## free pair of neutral silicon and iridium atoms, head-on approach along the lowest potential curve found, at the stated c.m. energy
scalar-relativistic r²SCAN results
remark: not checked against measurements; lacks spin-orbit coupling, which matters here
r_min at 1 eV: 1.611 Å
r_min at 3 eV: 1.561 Å
r_min at 10 eV: 1.442 Å
r_min at 30 eV: 1.266 Å
r_min at 100 eV: 1.031 Å
r_min at 300 eV: 0.803 Å

## an isolated pair of neutral Sr and Nb atoms, lowest electronic state found, head-on collision, by centre-of-mass energy
scalar-relativistic MP2 results
remark: not checked against measurements
r_min at 3 eV: 1.957 Å
r_min at 10 eV: 1.696 Å
r_min at 30 eV: 1.451 Å
r_min at 100 eV: 1.165 Å
r_min at 300 eV: 0.910 Å
r_min at 1000 eV: 0.648 Å